Calculated properties

Q: What does r²SCAN give for Pt2 Sc1 Y2 (P4/mbm)?
A: The reflectance trough wavelength is 410 nm and the dip reflectivity R$_{dip}$ is 35 %.